Simulation summary

When monoclinic Ti3OsIr (space group C2/m, No. 12) is calculated with DFT-PBEsol, the shear modulus is 101 GPa and the E-modulus is 265 GPa. When MgTiTa2N4 (space group Pmma) is calculated with DFT (r2SCAN), the shear modulus is 218 GPa and the E-modulus is 525 GPa. We ran r2SCAN+rVV10 on tetragonal SrAg2F4 (space group I4/mmm, No. 139) and found that its shear modulus is 15 GPa and its E-modulus is 42 GPa. We ran DFT (r2SCAN) on rhombohedral Mg3IrO6 (space group R-3, No. 148) and found that its shear modulus is 69 GPa and its E-modulus is 180 GPa. We ran DFT-PBEsol on VPdZn6 (space group P4/mmm) and found that its shear modulus is 38 GPa and its E-modulus is 103 GPa. We ran DFT (r2SCAN) on orthorhombic Zr6MnRu3Ga2O2 (space group Imm2, No. 44) and found that its shear modulus is 90 GPa and its E-modulus is 230 GPa. When triclinic MnGa2Al (space group P-1, No. 2) is calculated with DFT (r2SCAN), the shear modulus is 50 GPa and the E-modulus is 123 GPa. When ThMn2GaSi (space group I4mm) is calculated with DFT (r2SCAN), the shear modulus is 67 GPa and the E-modulus is 164 GPa.